Simulation summary

crystal	space group	method	remark	result
PtZn2	Fm-3m	PBE	-	density 10.14 g/cm³; mean distance to the nearest neighbour 2.588 Å; lattice constant a 5.977 Å; mean distance from the Zn site to its 4 nearest neighbours 2.588 Å
trirutile-type lithium hexafluorotitanate	-	PET-MAD-S 1.6 (machine-learned potential)	without LO-TO splitting	highest zone-center phonon frequency 695 cm⁻¹